Calculated properties

| formula | symmetry | system | theory | remark | B0 [GPa] |
|---|---|---|---|---|---|
| BaPbSr | P4/nmm | lattice parameters set to BaCaPb values | PET-OMat-S (machine-learned potential) | - | 28 |
| Au2CdSe4Si | Pmn21 | - | MACE-MPA-0+D3(BJ) (machine-learned potential) | - | 35 |
| MgCu2-type Ni2Pu | - | - | optPBE-vdW | doubtful: the cell is unstable against strain in DFT | 124 |
| CoIrRhV | Pmmm | - | DFT-HSE06 | - | 310 |
| As4CdGa2Sn | I-42m | - | DFT-r2SCAN | - | 63 |
| Hg4Ag5 | I4/mmm | - | SevenNet-0 (machine-learned potential) | - | 62 |
| Cd2Hg2S3Se3Zn2 | P1 | P1 atomic arrangement with 75% mixed pairs | Stillinger-Weber (force field) | - | 64 |
| Au4W | I4/m | - | PET-OMat-S (machine-learned potential) | - | 162 |
| MnFeCo3Ni3 | Cmmm | - | SevenNet-l3i5 (machine-learned potential) | - | 187 |
| CdN3NbZn | Cm | - | SevenNet-0+D3(BJ) (machine-learned potential) | - | 124 |
| AsBiLa2 | P4/mmm | - | DFT-PBEsol | - | 61 |
| AlMg2O6Ta | R3 | - | DFT-r2SCAN | - | 203 |
| Cd2Pb8SSe3Te6 | Pm | - | PET-OMAD-S (machine-learned potential) | - | 27 |
| PdSn6 | P4/mmm | - | DFT-HSE06 | - | 61 |
| GeNi3Pt3Si2 | I-4m2 | - | MACE-MPA-0 (machine-learned potential) | - | 166 |
| N4Ti3V | Cmmm | - | PET-OMAD-S (machine-learned potential) | - | 275 |